Computed values

Within r²SCAN, Ba2 C4 N4 O4 (#2) is found to have an electronic part of the relative permittivity (ε_el) of 3.05, an ε_ion of 5.32, a RI of 1.75, a double refraction of 0.296, a below-bandgap Fresnel reflectance of 0.074 and a clamped-ion polarisability of 18.7 Å³ per formula unit.
Al2 Pb1 S4 (#66) was studied in r²SCAN, where its phonon free energy at 50 K equals 43 meV/atom, its phonon free energy at 100 K equals 39 meV/atom, its phonon free energy at 200 K equals 21 meV/atom, its phonon free energy at 298 K equals -6 meV/atom, its phonon free energy at 600 K equals -128 meV/atom and its phonon free energy at 1000 K equals -349 meV/atom.